Simulation summary

According to PBE+D3(BJ), trigonal ordered WSe1.5Te0.5 in P3m1 has a hole mass (harmonic mean over directions) of 0.955 m_e. According to rSCAN, monoclinic silver chromium dioxide (AgCrO2) in C2/m (on the lattice of NaCrO2) has a hole mass (harmonic mean over directions) of 2.277 m_e and a largest spin moment on one atom of 2.808 μB. At the RPBE+D3 level, a 2D sheet of copper difluoride (CuF2) (-1.2% biaxial strain in its plane) shows a hole mass (harmonic mean over directions) of 3.155 m_e and a largest spin moment on one atom of 0.693 μB. At the GGA-PBE level, Se in P3121 (+2% uniaxial strain along [11-20]) shows a hole mass (harmonic mean over directions) of 0.240 m_e. As measured, unstrained Se (trigonal, P3121) has a hole mass of 1.4 m_e (density-of-states). According to GGA-PBEsol, orthorhombic ordered Ba0.5Sr0.5ZrO3 in Imm2 (-1% biaxial strain in the (010) plane) (remark: doubtful) has a hole mass (harmonic mean over directions) of 2.366 m_e. According to GGA-PBE, CdZnNb2S7 in C2 has a hole mass (harmonic mean over directions) of 0.588 m_e. At the LDA level, a sheet of VReSe4 (on the lattice of VReS4) shows a hole mass (harmonic mean over directions) of 1.146 m_e. According to LAK, tetragonal Sr2ZrSnO6 in P4/m (+2% biaxial strain in the (001) plane) has a hole mass (harmonic mean over directions) of 1.211 m_e. According to GGA-PBEsol, MgTa2O6 in P42/mnm has a hole mass (harmonic mean over directions) of 1.998 m_e. According to LDA, rhombohedral GaAlO3 in R-3 (+2.4% uniaxial strain along [0001]) has a hole mass (harmonic mean over directions) of 1.657 m_e. According to PBE+D3(BJ), orthorhombic ordered W0.25Mo0.75S2 in Imm2 (+2% biaxial strain in the (010) plane) has a hole mass (harmonic mean over directions) of 0.612 m_e, an energy relative to the unstrained cell of 11.50 meV/atom and a mean in-plane stress, positive in tension of 5.359 GPa. At the GGA-PBEsol level, orthorhombic CaPbTi2O6 in Imm2 shows a hole mass (harmonic mean over directions) of 1.376 m_e.